Simulation summary

Q: What does DFT (PBEsol) give for Sc2In2GaN5 (R3m) (+3% uniaxial strain along [0001])?
A: The directionally averaged hole effective mass (harmonic mean) is 0.452 m_e, the elastic strain energy is 11.21 meV/atom and the σ (uniaxial, tension positive) is 10.60 GPa.

Q: What does DFT (r2SCAN) give for hexagonal Li3P (P63/mmc)?
A: The theoretical direct band gap is 2.524 eV.

Q: What does rev-vdW-DF2 give for MgGeO2 (Pm) (on the lattice of MgSnO2)?
A: The average distance from each atom to its closest neighbor is 1.921 Å and the mean bond length between the Ge site and its 3 nearest neighbours is 2.025 Å.

Q: What does GLLB-SC give for orthorhombic tridymite (SiO2) (C2221)?
A: The electron band mass is 0.59 m_e.
Experimentally, SiO2 (amorphous) has an electron mass of 0.5 m_e (film, tunnelling effective mass, thermally grown thin oxide, Fowler-Nordheim tunnelling).

Task: estimate the DFT (r2SCAN) result for RbCrTa2O7 (Pmc21).
Answer: magnetic moment 0.27 μB/atom

Task: estimate the WC result for Nb (Im-3m).
Answer: average DOS within approximately ±0.2 eV of the Fermi level 1.479 states/eV per atom and Fermi velocity averaged over the Fermi surface 5.740 10⁵ m/s

Q: What does PET-OMat-S (machine-learned potential) give for Ni3Au3Sn2 (Amm2) (remark: doubtful: it relaxed to a cell whose proportions differ from the given one's by over 8%)?
A: The cell volume per atom is 17.0 A^3/atom.

Task: estimate the DFT (PBEsol) result for Hf2PtNiSn2 (R3m) (+1.5% biaxial strain in the (0001) plane, other dimensions held).
Answer: average distance from each atom to its closest neighbor 2.654 Å, distance from platinum to the closest atom in its first coordination shell 2.725 Å and maximum first-shell bond length around platinum 2.752 Å

Task: estimate the DFT (PBEsol) result for Na6ZnS4 (P63mc).
Answer: electron band mass 0.26 m_e

Task: estimate the PET-MAD-S 1.6 (machine-learned potential) result for Cd2SSe (P3m1).
Answer: formation energy per atom -0.79 eV per atom

Task: estimate the GFN1-xTB (tight binding) result for NbSi3CGe3 (R3m).
Answer: cell volume per atom 18.8 A^3/atom

Q: What does DFT (LDA) give for NbWC (P4/nmm)?
A: The theoretical electronic band gap is 0.00 eV.

Task: estimate the DFT (r2SCAN) result for TaWMo2P4 (Amm2).
Answer: a 3.247 Å, b-axis length 6.434 Å, unit-cell edge length c 11.32 Å, ρ 9.561 g/cm3 and average distance from each atom to its closest neighbor 2.461 Å

Q: What does DFT (PBE) give for LuNbO4 (P21)?
A: The a is 5.195 Å, the b-axis length is 5.191 Å, the unit-cell edge length c is 5.398 Å, the ρ is 7.666 g/cm3, the average distance from each atom to its closest neighbor is 2.020 Å and the conventional unit-cell parameter β is 98.95 deg.

Task: estimate the PET-MAD-S 1.6 (machine-learned potential) result for B2 YZn (-1% biaxial strain in the (111) plane).
Answer: lowest optical-branch frequency at the BZ center (negative for an imaginary mode) 138.7 cm^-1

Q: What does DFT (LDA) give for Fe2Ni4GeSi (P4/mmm)?
A: The formation energy per atom is -0.28 eV per atom.